First-principles data

With PBEsol, we obtain for VNi2Ru2Si3 (P-4m2) (remark: doubtful: the cell and its end members may not have kept one structure) an excess enthalpy over a mechanical mixture of P4/mmm VRu4Si3 and P4/mmm VNi4Si3 of 59.89 meV atom⁻¹.